According to r²SCAN shifted to the HSE06 gap, CaAgF5 [P-1] has a direct absorption onset at α = 1 μm⁻¹ of 3.01 eV, a computed blueshift of the absorption onset from the bandgap of 0.06 eV, a direct absorption onset at α = 10 μm⁻¹ of 3.79 eV, an α at 589 nm (direct transitions only) of 0.00 per μm and an ideal solar cell efficiency η (thickness L = 0.5 μm, direct absorption) of 3.8 %.
According to r²SCAN+rVV10 shifted to the HSE06 gap, Cd(O₂)Cl₂ [C2/m, #12] has a direct absorption onset at α = 1 μm⁻¹ of 4.97 eV, a computed blueshift of the absorption onset from the bandgap of 0.04 eV, a direct absorption onset at α = 10 μm⁻¹ of 5.12 eV, an α at 589 nm (direct transitions only) of 0.00 per μm and an ideal solar cell efficiency η (thickness L = 0.5 μm, direct absorption) of 0.0 %.
According to r²SCAN shifted to the HSE06 gap, BaCN2 [R-3m] has a direct absorption onset at α = 1 μm⁻¹ of 5.17 eV, a computed blueshift of the absorption onset from the bandgap of 1.16 eV, a direct absorption onset at α = 10 μm⁻¹ of 5.35 eV, an α at 589 nm (direct transitions only) of 0.00 per μm and an ideal solar cell efficiency η (thickness L = 0.5 μm, direct absorption) of 0.0 %.
At the r²SCAN shifted to the HSE06 gap level, ZnInAlF₆ [Imma, #74] shows a direct absorption onset at α = 1 μm⁻¹ of 5.10 eV, a computed blueshift of the absorption onset from the bandgap of 0.10 eV, a direct absorption onset at α = 10 μm⁻¹ of 5.12 eV, an α at 589 nm (direct transitions only) of 0.00 per μm and an ideal solar cell efficiency η (thickness L = 0.5 μm, direct absorption) of 0.0 %.
At the r²SCAN+U shifted to the HSE06 gap level, Na₂Ni₃(PO₄)₂(OH)₂ [C2/m, #12] shows a direct absorption onset at α = 1 μm⁻¹ of 5.48 eV, a computed blueshift of the absorption onset from the bandgap of 0.15 eV, a direct absorption onset at α = 10 μm⁻¹ of 5.94 eV, an α at 589 nm (direct transitions only) of 0.00 per μm and an ideal solar cell efficiency η (thickness L = 0.5 μm, direct absorption) of 0.0 %.
According to r²SCAN shifted to the HSE06 gap, UO₃ [I4₁/amd, #141] has a direct absorption onset at α = 1 μm⁻¹ of 4.06 eV, a computed blueshift of the absorption onset from the bandgap of 0.28 eV, a direct absorption onset at α = 10 μm⁻¹ of 4.28 eV, an α at 589 nm (direct transitions only) of 0.00 per μm and an ideal solar cell efficiency η (thickness L = 0.5 μm, direct absorption) of 0.0 %.
According to r²SCAN shifted to the HSE06 gap, Na₃AuO₂ [P4₂/mnm, #136] has a direct absorption onset at α = 1 μm⁻¹ of 3.41 eV, a computed blueshift of the absorption onset from the bandgap of 0.40 eV, a direct absorption onset at α = 10 μm⁻¹ of 4.15 eV, an α at 589 nm (direct transitions only) of 0.00 per μm and an ideal solar cell efficiency η (thickness L = 0.5 μm, direct absorption) of 1.6 %.
According to r²SCAN+rVV10 shifted to the HSE06 gap, Rb₃Pm₂ErS₆ [C2/m, #12] (remark: 4f levels left out) has a direct absorption onset at α = 1 μm⁻¹ of 3.70 eV, a computed blueshift of the absorption onset from the bandgap of 0.55 eV, a direct absorption onset at α = 10 μm⁻¹ of 3.79 eV, an α at 589 nm (direct transitions only) of 0.00 per μm and an ideal solar cell efficiency η (thickness L = 0.5 μm, direct absorption) of 0.5 %.